Computed values

[DFT-r2SCAN] a-GaZnO (Ga:Zn = 1:5), Zn atom (neighbours O at 1.94, 1.98 and 2.03 Å; H at 1.68 Å; nearest metal Zn at 2.90 Å; 1.68 Å from the defect) at an O vacancy holding two H (charge 0; as two H on metals; the missing O was bonded to 4 Zn; nearest metals Zn at 2.0 Å, Zn at 2.1 Å, Zn at 2.4 Å, Zn at 2.8 Å and Zn at 2.9 Å) (remark: not checked against measurements; a learned potential made the glass; includes a lasting rearrangement of the glass; with the core hole its sign may differ): Zn 1s XPS binding energy shift (initial-state approximation) referenced to the mean of all Zn sites in the defect-free film = 0.92 eV, initial-state ΔBE(Zn 1s) vs. the same atom without the defect = 0.64 eV
[DFT-r2SCAN] a-InZnO (In:Zn = 1:5), Zn atom (bonded to 4 O; 3.48 Å from the defect) at an O vacancy (charge 0; the missing O was bonded to 4 Zn; nearest metals Zn at 1.7 Å, Zn at 1.8 Å, Zn at 1.9 Å, Zn at 2.1 Å and Zn at 3.2 Å) (remark: not checked against measurements; a learned potential made the glass; it may ionize in a larger cell; with the core hole its sign may differ): Zn 1s XPS binding energy shift (initial-state approximation) referenced to the mean of all Zn sites in the defect-free film = -0.14 eV, initial-state ΔBE(Zn 1s) vs. the same atom without the defect = 0.02 eV